{"compound": "amorphous Si₃N₄ bearing 4.3 NH₂ groups and 4.3 NH groups per square nanometer", "system": "surface N atom (bonded to 2 H and Si, and to Hf of the adsorbate; 0.1 Å above the adsorbate-free surface's top heavy atom) beside reacted HfI4 (split into HfI3 (on N) and I (on Si)), 0.86 nm⁻² coverage", "method": "r²SCAN ΔSCF on r²SCAN+rVV10 geometries", "remark": "its lab check passed, but had no case like this; one small patch, and a learned potential made the glass; the surface is metastable, as it has a lower form; other products may be lower", "N 1s XPS binding energy referred to the vacuum level of the surface before adsorption and calibrated to a single measured peak [eV]": 403.12, "nitrogen 1s core-electron binding energy shift (ΔCEBE) from the same level in the substrate [eV]": 2.10, "initial-state contribution to the N 1s core-level shift relative to the substrate peak [eV]": 1.65, "relaxation contribution to the N 1s chemical shift with respect to the substrate peak [eV]": 0.45}